Computed values

| Compound | Symmetry | Method | Result |
|---|---|---|---|
| Mo24ZnSi7 | Im-3 | r2SCAN meta-GGA | shear modulus 141 GPa; Young's modulus 359 GPa |
| YHf4N6 | Cmcm | r2SCAN meta-GGA | density 10.80 g/cm³; energy above competing phases -55 meV/atom; cohesive energy 7.31 eV/atom; states at Fermi level 0.10 per eV per atom |